Simulation summary

Within HISS, an interstitial O$_{2}$ molecule in a-InGaZnO of composition In:Ga:Zn = 2:1:2 (mean over sites beside voids) (remark: a learned potential made the glass; not checked against measurements; it may sooner change its charge at most sites; a lower hop is often missed; one hop doesn't show how mobile it is; the sites that gave a value needn't be typical) is found to have a lowest single-hop migration barrier of O$_{2}$ in charge state 0 of 1.35 eV. amorphous gallium zinc oxide (Ga:Zn = 5:1 in atomic ratio) with interstitial chlorine (averaged over sites) was studied in r2SCAN (remark: a learned potential made the glass; not checked against measurements; a lower hop is often missed; one hop doesn't show how mobile it is), where its minimum E$_{a}$ for a single Cl hop (q = -1) equals 1.21 eV. Within r2SCAN, F_O in amorphous Ga-Zn oxide (Ga:Zn = 2:1) (averaged over sites) (remark: a learned potential made the glass; not checked against measurements; a lower hop is often missed; one hop doesn't show how mobile it is) is found to have a minimum E$_{a}$ for a single F hop (q = +1) of 1.53 eV. missing oxygen atom in amorphous Ga-Sn-Zn oxide with Ga, Sn and Zn in the atomic ratio 1:2:4 (averaged over sites) was studied in HISS (remark: a learned potential made the glass; not checked against measurements), where its E$_{m}$,min for one vacancy hop, q = +2 equals 0.71 eV.